r2SCAN predicts that MgCoAlO4 (Imma, No. 74) has a ΔEf of -2.55 eV per atom.

r2SCAN predicts that CsRb2BiV2O8 (P-3m1, No. 164) has a STH binding energy of 0.83 eV and a depth of the in-gap state of the self-trapped hole of 1.78 eV.

VASP (PBEsol, Makov-Payne) predicts that the C defect in Al12Ga36N48 (+1% strain) has a (+/−) level depth of -0.534 eV and a U value of the defect of 1.14 eV.

r2SCAN predicts that Rh3In2Ge5 (I4/mmm, No. 139) has a mass density of 8.55 g/cm3, a decomposition energy (negative if stable) of -3 meV per atom, a cohesive energy of the solid of 4.42 eV per atom and a D(EF) of 0.25 per eV per atom.

r2SCAN gives Li2BaCaH6 (P4/mmm, No. 123) a calculated VBM–CBM gap of 1.78 eV.

Our DFT code (LDA) predicts that TiC metal gate on 1.9 nm HfO2 over a 0.7 nm SiO2 interfacial layer (3 N incorporated in the O plane, 2 Al and 2 Ga in the contact plane) has a Vth of 0.780 V, a log10 of the gate leakage current density of -8.14 A/cm², an effective metal work function of 4.99 eV and an ideal work of adhesion of 5.85 J m-2.

VASP (PBEsol, Makov-Payne) gives three-coordinated O vacancy next to the Si dopant in ZrO2 (Δμ(O) = −3 eV) a relaxation energy of the first added electron of 0.800 eV, a photoionization energy of the first trapped electron of 1.44 eV, a U value of the defect of -0.194 eV and a binding energy of 0.823 eV.

Our DFT code (r2SCAN) gives GaAs with 40% AlAs, doped with 10^18.2 cm⁻³ Mg, grown at 500 °C with anion share 0.85 and 10^−1 bar of hydrogen, annealed at 400 °C a log10 of the hole concentration in cm⁻³ of 18.06, an acceptor level EA of 0.0377 eV, a log₁₀(compensating charge density/cm⁻³) of 12.97 and a supersaturation Δμ of -0.0817 eV.

r2SCAN gives Ni3RhAs8 (P2/m, No. 10) a calculated VBM–CBM gap of 0.00 eV.

r2SCAN predicts that ErNi3Al9 (R32, No. 155) has a mass density of 4.75 g/cm3, a decomposition energy (negative if stable) of -26 meV per atom and a D(EF) of 0.17 per eV per atom.

r2SCAN gives Sr2CuNiN2 (Pmmm, No. 47) a mass density of 5.32 g/cm3, a decomposition energy (negative if stable) of 28 meV per atom and a cohesive energy of the solid of 4.20 eV per atom.

r2SCAN+rVV10 predicts that the (0001) surface of HgHf2TiS6 (R-3) (another cut) has a surface energy σ of 0.08 J m-2.